Calculated properties

At the r2SCAN+rVV10 level, the (010) surface of HgCdO2 [Pnnm] shows a surface energy γ of 0.68 J m⁻².
At the DFT-r2SCAN level, CdCr₃S₄(110) [Pmn2₁] shows a surface energy γ of 0.50 J m⁻².
According to r2SCAN+U, the (001) surface of Mg7Ni2Mn7O16 [P-42m] has a surface energy γ of 0.90 J m⁻².
At the DFT-r2SCAN level, IrAlSi(100) [Pnma] (remark: perhaps lowered by a distortion) shows a surface energy γ of 0.66 J m⁻².
At the DFT-r2SCAN level, the (10-10) surface of Zr2Ir3Pt3 [P63/mmc] shows a surface energy γ of 2.44 J m⁻².
According to DFT-r2SCAN, LaMoN₃(100) [P4mm] has a surface energy γ of 1.09 J m⁻².
According to r2SCAN+rVV10, barite-type lead chromate(102) (without spin polarization) has a surface energy γ of 0.50 J m⁻².
According to r2SCAN+rVV10, the (10-11) surface of BaInBi [P3m1] (remark: may be polar) has a surface energy γ of 0.56 J m⁻².
According to DFT-r2SCAN, Mn₂GaGe(312) [I4/mmm] has a surface energy γ of 0.98 J m⁻².
At the r2SCAN+rVV10 level, La₃Th₉Sb₁₃Te₃(10-11) [R3] (remark: may be polar) shows a surface energy γ of 0.98 J m⁻².
At the DFT-r2SCAN level, Mn₂FeS₃(001) [P4/nmm] shows a surface energy γ of 0.18 J m⁻².
At the DFT-r2SCAN level, Sr₃ThFe₄Sn₁₂(110) [Pm-3n] shows a surface energy γ of 0.64 J m⁻².
At the DFT-r2SCAN level, WRuSi(111) [Pnma] shows a surface energy γ of 2.50 J m⁻².
At the DFT-r2SCAN level, cobalt monoboride(10-11) [R-3m] (without spin polarization) shows a surface energy γ of 2.22 J m⁻².
According to r2SCAN+rVV10, the (001) surface of Cu3FeIn2Te6 [P-4m2] has a surface energy γ of 0.32 J m⁻².
At the DFT-r2SCAN level, a (100)-oriented surface of thorite (thorium orthosilicate) shows a surface energy γ of 0.91 J m⁻².
At the DFT-r2SCAN level, MgBeSi(210) [F-43m] shows a surface energy γ of 1.15 J m⁻².
At the DFT-r2SCAN level, the (031) surface of HfZn3 [Imma] (remark: perhaps lowered by a distortion) shows a surface energy γ of 1.68 J m⁻².
According to r2SCAN+rVV10, NaLiHgGe(011) [P2₁/m] (remark: perhaps lowered by a distortion) has a surface energy γ of 0.61 J m⁻².
At the DFT-r2SCAN level, FeRhAl₂(102) [P4/mmm] shows a surface energy γ of 2.22 J m⁻².
According to DFT-r2SCAN, manganese monogermanide(20-21) [P6/mmm] has a surface energy γ of 1.45 J m⁻².
According to DFT-r2SCAN, orthorhombic silver aluminum oxide(011) has a surface energy γ of 1.26 J m⁻².
At the r2SCAN+rVV10 level, AlSI(120) [Pca2₁] shows a surface energy γ of 0.22 J m⁻².
According to DFT-r2SCAN, TcOsSb₄(10-1) [P2/m] has a surface energy γ of 1.03 J m⁻².